Computed values

With RPBE//rev-vdW-DF2, we obtain for the SiH₂I₂* → SiH₂I* + I* elementary reaction on Si-terminated CoSi₂ ((111) facet) with 4.0 cyclopentadienyl groups per nm² preadsorbed (A = 1.49 nm²) (remark: the layer rearranges into a higher form than its reference, and a lower one may exist; the layer has a lower arrangement that the search missed; a lower path may have been missed; no saddle, and the path may rise further) an E_max(proposed path) − E(separately adsorbed products) of 1.10 eV.
Calculations on one Ar atom on free-standing monolayer 1H-MoS2 with a hole of one ring (three Mo and three S columns) (in its physisorption well) with r²SCAN+rVV10 yield an out-of-plane distance from the sheet's midplane of 0.01 angstrom, a lateral separation from the defect centre of 0.05 angstrom, a Bader charge on Ar of -0.05 e, a nearest-neighbor distance from guest Ar to sheet Mo of 3.61 angstrom, a maximum displacement magnitude u_max among sheet atoms of 0.02 angstrom and a total spin magnetic moment of 0.00 μ_B.